Computed values

Q: What does DFT (LDA) give for InGaS2Te (Cc) (remark: doubtful: it includes the strain energy of another functional's geometry)?
A: The energy of mixing from Ga2S2Te and In2S2Te in the I41md structure is -0.338 meV/atom.

Q: What does DFT-PBEsol give for 27R-SiC (R3m) (+3% uniaxial strain along [1-100], other dimensions held)?
A: The lowest optical phonon at the zone centre (negative if imaginary) is 96.93 cm⁻¹.

Q: What does PET-MAD-S 1.6 (machine-learned potential) give for Al2 In2 N1 Sb3 (P3m1, no. 156)?
A: The energy of formation is 0.02 eV/atom.

Q: What does DFT-PBEsol give for Fe2 Mn1 Ni1 (P4/mmm, no. 123) (pressurized to 2.5 GPa) (remark: doubtful; without LO-TO splitting)?
A: The top optical phonon is 281 cm-1.

Q: What does DFT (LDA) give for Ge1 Hf1 Ni1 (Pnma, no. 62)?
A: The volume is 14.5 Å³/atom.

Q: What does vdW-DF3-opt2 give for Ba3 Bi2 Ca2 O2 (P-4m2, no. 115)?
A: The hole mass (harmonic mean over directions) is 0.163 m_e.

Task: estimate the DFT-HSE06 result for Hf1 In1 Rh1 Ru1 (F-43m, no. 216).
Answer: lowest optical phonon at the zone centre (negative if imaginary) 158.6 cm⁻¹

Task: estimate the MACE-MPA-0 (machine-learned potential) result for Cd1 Cu2 Ge1 S1 Se1 Te2 (Cm, no. 8) (remark: without LO-TO splitting).
Answer: top optical phonon 273 cm-1